First-principles data

| formula | system | theory | remark | result |
|---|---|---|---|---|
| the aqueous cleavage of the Al-O bond of Al(OH)F(H2O)-OAl(OH)2(H2O) (a cluster model of Al2O3) by HCl | 3 further explicit waters, etchant at 1 mol/L, its parts already together, a path on which the metal first binds the new group | r²SCAN-D4/SMD//B3LYP-D4 | this method missed its lab check; includes the metal's uptake of water; the metal may hold too few waters; forms with a further bridge, which can be much lower, were left out | Gibbs energy at 25 °C of the second transition state, where the aluminum–oxygen bond breaks, referenced to infinitely separated reactants -1.1 kJ mol⁻¹ |
| aqueous cleavage of the Si-O bond of Si(OH)3-OB(OH)3⁻ (a cluster model of borosilicate glass) by HF with H3PO4 | associative reaction path, 1 M etchant as a preformed complex, 3 added explicit waters | ωB97M-V/C-PCM//B3LYP-D4 | this method missed its lab check; in ωB97M-V/SMD it lies below a neighboring minimum, so is no barrier from that side | ΔG‡(TS2, H transfer) measured from the separated reactants at 25 °C -4.5 kJ mol⁻¹ |
| the aqueous cleavage of the Nb-O bond of NbO(OH)2-ONbO(OH)2 (a cluster model of Nb2O5) by F⁻ | 3 further explicit waters, etchant at 1 mol/L, a path on which the metal first binds the new group | PBE0-D3(BJ)/SMD//B3LYP-D4 | this method missed its lab check; no saddle was found, so a constrained structure stands in for it; includes the metal's uptake of water; the metal may hold too few waters; forms with a further bridge, which can be much lower, were left out | Gibbs energy at 25 °C of the second transition state, where the niobium–oxygen bond breaks, referenced to infinitely separated reactants 0.2 kJ mol⁻¹ |
| the aqueous cleavage of the Si-O bond of Si(OH)2F-OSiH3 (a cluster model of SiO2) by HF2⁻ | 6 further explicit waters, etchant at 1 mol/L, associative path | LC-ωPBE-D3(BJ)/SMD//B3LYP-D4 | this method missed its lab check; in ωB97M-V/SMD it lies below a neighboring minimum, so is no barrier from that side | ΔG‡(TS2, H transfer) measured from the separated reactants at 25 °C 29.6 kJ mol⁻¹ |